DFT results

At the DFT (r2SCAN) level, TiW (space group P21/m) shows a C44 of 79.0 GPa, a C55 of 68.8 GPa, a C66 of 82.1 GPa, a C15 of 9.3 GPa, a C25 of -2.3 GPa and a C35 of -8.8 GPa.
At the r2SCAN+rVV10 level, orthorhombic HgSe (space group #59) shows a Hg-5d N(E_F) per eV per Hg atom of 0.00 and a Se-4p N(E_F) per eV per Se atom of 0.003.